formula & space group & theory & remark & m$_h$* (harmonic average over directions) [mₑ] \\
\hline
AgAlSe$_2$O$_8$ & C2/m, no. 12 & r2SCAN & doubtful & 5.186 \\